Calculated properties

freestanding Hf₀.₅Zr₀.₅O₂ membrane with (1̄11) faces and 6 cation layers, derived from the monoclinic P21/c polymorph, Hf and Zr in alternate planes, bare, doped with 2 Y for Hf and 1 O vacancy per 44 Å² cell, dopants in the second cation layer | r2SCAN+rVV10 (remark: this method missed its lab check; includes a move of the O vacancy to the surface) | segregation energy from the film's middle (negative if favorable): -0.533 eV per Y